compound & space group & system & method & remark & change in relaxed cleavage energy per cobalt atom (energy of segregation from the crystal to the cleaved surface, negative means embrittlement) [eV] & relative change in relaxed W$_{sep}$ vs. the pure crystal [%] \\
\hline
Ru & P6$_3$/mmc & cleavage fracture on a (0001) plane decorated with Co_Ru substitutional defects, 15.79 Co atoms/nm² (1 per primitive in-plane cell), charge-neutral supercell, cleaved between atomic layers 2.13 Å apart & PBEsol on rescaled r²SCAN geometries & the same calculation in r2SCAN missed its lab check & -0.21 & -8.9 \\